r2SCAN ΔSCF on r2SCAN+rVV10 geometries predicts that a surface C atom (bonded to 3 H, and to S of the adsorbate; 1.8 Å below the adsorbate-free surface's top heavy atom) beside reacted SOCl2 (turned into CH3Cl2OS (with CH3 from the slab, on Si)) on α-cristobalite SiO2(101) surface with 2.4 OSi(CH3)3 and 2.4 OH groups per nm² (at a coverage of 0.61/nm²) (remark: its lab check passed, but had no case like this; one of several forms of this termination; other products may be lower) has a C 1s BE (vs. E_vac of the adsorbate-free surface, one-point calibration to experiment) of 290.17 eV. PBEsol ΔSCF on r2SCAN+rVV10 geometries gives a C atom (bonded to 3 H and N; one of 8 alike) of intact adsorbed Hf(NMe2)4 on surface-fluorinated monoclinic HfO2(001) bearing 7.6 bridging fluorine atoms per square nanometer (at a coverage of 0.95/nm²) (remark: its lab check passed, but had no case like this; one of several forms of this termination; the surface is metastable, as it has a lower form) a C 1s BE (vs. E_vac of the adsorbate-free surface, one-point calibration to experiment) of 290.74 eV. r2SCAN ΔSCF on r2SCAN+rVV10 geometries gives a C atom (bonded to 4 C; one of 2 alike) of intact adsorbed 2,2,6,6-tetramethyl-3,5-heptanedione (enol) on amorphous Al2O3 with 7.2 OH per nm² (coverage 0.45 per nm²) (remark: its lab check passed, but had no case like this; one small patch, and a learned potential made the glass; the surface is metastable, as it has a lower form) a C 1s BE (vs. E_vac of the adsorbate-free surface, one-point calibration to experiment) of 290.78 eV. PBEsol ΔSCF on r2SCAN+rVV10 geometries predicts that a C atom (in C6H18N3Zr; bonded to 3 H and N; one of 6 alike) of reacted Zr(NMe2)4 (split into C6H18FN3Zr (with F from the slab, with no bond to the surface) and C2H6N (on Si)) on β-Si3N4(0001) surface with 6.0 F and 6.0 NH per nm² (at a coverage of 0.67/nm²) (remark: its lab check passed, but had no case like this; other products may be lower) has a C 1s BE (vs. E_vac of the adsorbate-free surface, one-point calibration to experiment) of 290.91 eV.